Simulation summary

* Ca2N3Nb (C2/c): r2SCAN crystal density 3.782 g/cc, nearest-neighbor distance averaged over all atoms 2.074 Å, lattice parameter a 5.911 Å, lattice constant b 10.65 Å, c-axis length 12.03 Å, β (conventional cell) 94.11 °
* MoS8V2W (Pmm2): r2SCAN+D3(BJ) crystal density 5.047 g/cc, nearest-neighbor distance averaged over all atoms 2.356 Å, lattice parameter a 3.166 Å, lattice constant b 12.06 Å, c-axis length 5.500 Å, mean distance between the vanadium site and the 6 closest atoms 2.350 Å
* CoMgMn2 (F-43m): r2SCAN (remark: not the ground state) crystal density 5.600 g/cc, nearest-neighbor distance averaged over all atoms 2.649 Å, lattice parameter a 6.118 Å, mean distance between the magnesium site and the 8 closest atoms 2.649 Å
* GePtSiY (Cmcm): r2SCAN crystal density 8.508 g/cc, nearest-neighbor distance averaged over all atoms 2.608 Å
* Cs6AgAuSe2 (P-6m2): HSE06 crystal density 3.425 g/cc, nearest-neighbor distance averaged over all atoms 3.593 Å, lattice parameter a 8.847 Å, c-axis length 9.014 Å, mean distance between the selenium site and the 6 closest atoms 3.386 Å
* C3H9ISn (P2_1/m): r2SCAN+D3(BJ) crystal density 2.550 g/cc, nearest-neighbor distance averaged over all atoms 1.284 Å, lattice parameter a 6.709 Å, lattice constant b 8.253 Å, c-axis length 6.869 Å, β (conventional cell) 95.37 °
* Mn2O6SnZn (R3), AFM, alternating (0001) planes: r2SCAN crystal density 6.030 g/cc, nearest-neighbor distance averaged over all atoms 1.952 Å
* Cu4LiS4 (P-3m1): r2SCAN crystal density 4.535 g/cc, nearest-neighbor distance averaged over all atoms 2.260 Å, lattice parameter a 3.778 Å, c-axis length 11.53 Å, mean distance between the lithium site and the 12 closest atoms 2.828 Å